First-principles data

Calculations on the (110) surface of Y4RuNi3 intermetallic (space group P4/mmm, tetragonal) (slab thickness = 9.5 Å) with SOGGA yield an electron work function of 3.3 eV.
Calculations on L10 NiFe (110) (slab thickness = 7.0 Å) with DFT (PBEsol) yield an electron work function of 4.7 eV.
Calculations on the (11-20) surface of Y2SnN (yttrium tin nitride) (space group R-3m, rhombohedral) (slab thickness = 5.2 Å) with DFT (PBEsol) yield an electron work function of 2.8 eV.
Calculations on the (001) surface of RuCo2Ni2 intermetallic (space group C2/m, monoclinic) (slab thickness = 10.6 Å) with HSE12s (remark: doubtful) yield an electron work function of 3.6 eV.
With r2SCAN+rVV10, we obtain for the (100) surface of Ni3Fe intermetallic (space group P4/nmm, tetragonal) (slab thickness = 4.9 Å) an electron work function of 4.4 eV.
With DFT (r2SCAN), we obtain for an isolated sheet of VMoNbS6 (vanadium molybdenum niobium sulfide) (space group Cm, monoclinic) (2L) (remark: doubtful) an electron work function of 6.0 eV.
With DFT-LDA, we obtain for the (110) surface of NbNiSn intermetallic (space group F-43m, cubic) (slab thickness = 8.4 Å) an electron work function of 4.7 eV.
Calculations on the (110) surface of PtNi4 (space group I4/m) (8.0 Å film) with hybrid DFT (HSE06) yield an electron work function of 4.1 eV.
With DFT (r2SCAN), we obtain for a (010) slab of YPt2In intermetallic (thickness t ≈ 9 Å (ordered-cell indices), Ga substitution at the outermost In sites) an electron work function of 4.0 eV.
Calculations on Y2SiSe (110) (space group I4_1/amd, tetragonal) (slab thickness = 8.1 Å) with DFT (r2SCAN) yield an electron work function of 3.7 eV.
With DFT (r2SCAN), we obtain for the (110) surface of Zr2TiNi intermetallic (space group P4mm, tetragonal) (slab thickness = 4.4 Å) an electron work function of 3.9 eV.
Calculations on the (0001) surface of Ba3MnN3 (barium manganese nitride) (space group P6_3/m, hexagonal) (slab thickness = 13.6 Å) with hybrid DFT (HSE06) yield an electron work function of 2.3 eV.
With DFT (r2SCAN), we obtain for an isolated sheet of TaHf2SSe5 an electron work function of 4.9 eV.
Calculations on the (11-20) surface of Ti4GaAlN2 (space group P-6m2) (5.9 Å film) with DFT (r2SCAN) yield an electron work function of 3.3 eV.
Calculations on the (100) surface of Y5CS5 (space group C2/m) (5.7 Å film) with hybrid DFT (HSE06) yield an electron work function of 3.2 eV.
With hybrid DFT (HSE06), we obtain for the (110) surface of Au3Ag2 intermetallic (space group P4/m, tetragonal) (slab thickness = 9.0 Å) (remark: doubtful) an electron work function of 4.5 eV.